Computed values

- one Ru adatom at the A step of Cu(111), the step with a square microfacet: transition-state theory on r2SCAN+rVV10 (remark: this method missed its lab check on barriers; the adatom is metastable, as it's lower once it enters or rearranges the surface; only a scale, as the barrier is under 3 kT) terrace hopping rate per path at 25 °C 2e+11 s⁻¹, terrace hopping rate per path at 100 °C 3e+11 s⁻¹, terrace hopping rate per path at 250 °C 4.7e+11 s⁻¹, terrace hopping rate per path at 400 °C 6.1e+11 s⁻¹